Computed values

Formula	Symmetry	Theory	Net moment [μB/atom]
monoclinic V2AsSe2	C2/m	r²SCAN+rVV10	0.00
monoclinic PtBa2SiO6	P2_1/c	r2SCAN	0.00
monoclinic Bi5In2Ni3	C2/m	r²SCAN+rVV10	0.00
hexagonal Mg3As2	P6_3/mmc	r²SCAN+rVV10	0.00
inverse perovskite Ba3SiO	-	r²SCAN+rVV10	0.00
tetragonal MnCuN	P4/mmm	r2SCAN	0.00
orthorhombic NbTlCs2Se4	P2_12_12_1	HSEsol	0.00
tetragonal AlCu6Ni5Mn4	P4/mmm	r2SCAN	0.00